Calculated properties

a mean-field microkinetic model on rev-vdW-DF2 (worse than guessing on published processes) predicts that the thermal HfSi ALD cycle HfI₄/purge/Si₃H₈/purge on Si-terminated HfSi(210) (axes b < c < a) (doses: 10 Pa for 2 s then 100 Pa for 10 s, with 5 s purges) (remark: this model missed its lab check; some by-products' volatility is assumed; no growth of HfSi; that may be false, as this functional puts deposition too far uphill) has a net Hf deposition per ALD cycle at 400 °C of 0.00 atoms/nm² and a net Si deposition per ALD cycle at 400 °C of 0.00 atoms/nm².